At the r²SCAN+rVV10 level, the reaction Ta(NMe2)5 → C10H29N5Ta* + H* (by C-H scission; Ta(NMe2)5 = pentakis(dimethylamido)tantalum) on Ru (0001), bare (1.01 nm² supercell) shows a Bader net atomic charge of the reacting Ru at the saddle point of 0.08 e, a Bader net atomic charge of the reacting C at the saddle point of 0.19 e and a Bader net atomic charge of the reacting H at the saddle point of -0.06 e.